Computed values

wurtzite aluminum nitride, Si<sub>Al</sub>-N<sub>i</sub> pair, charge +1, spin 1/2, about Cs symmetry, nucleus: Al with 5 N at 1.90 to 2.17 Å, 2.17 Å from the atom with the most spin / HSE06 (remark: the isotropic part lacks core polarization) / principal ²⁷Al hyperfine value (smallest in size): -5.27 MHz / principal ²⁷Al hyperfine value (middle in size): -6.77 MHz / principal ²⁷Al hyperfine value (largest in size): -6.80 MHz
alpha-Al2O3 [R-3c], Cl on O's site next to La on Al's site, charge 0, spin 1/2, about C1 symmetry, nucleus: Al with 5 O at 1.79 to 1.95 Å and 1 Cl at 2.25 Å, 3.4 Å from the atom with the most spin / HSE06 (remark: this charge is never the stable one; the isotropic part lacks core polarization) / principal ²⁷Al hyperfine value (smallest in size): 59.0 MHz / principal ²⁷Al hyperfine value (middle in size): 59.4 MHz / principal ²⁷Al hyperfine value (largest in size): 63.2 MHz